* an O vacancy with added 2 H near the interface of amorphous SiO2 on amorphous InGaZnO4 (model 2), 0.5 Å into the amorphous SiO2 from interface 2: DFT (r2SCAN) (remark: one site in one model; the passivant doesn't stay bonded at the defect; this method missed its lab check) O-H bond distance, charge state +4 0.964 angstrom, ωe of the O-H stretch, charge state +4 3774 cm-1, anharmonic O-H stretch wavenumber, charge state +4 3601 cm-1, harmonic O-D stretching-mode wavenumber in the +4 charge state 2747 cm-1, anharmonic O-D stretch wavenumber at charge state +4 2655 cm-1